First-principles data

r²SCAN+rVV10 run on V3Te2Se in Pbcm finished: volumetric mass density = 6.39 g/cm3, formation energy with respect to competing phases = 19 meV atom⁻¹, atomization energy per atom = 4.51 eV per atom